Y<sub>3</sub>ScAs<sub>4</sub> (#13) by HSE -> calculated band-gap energy 0.00 eV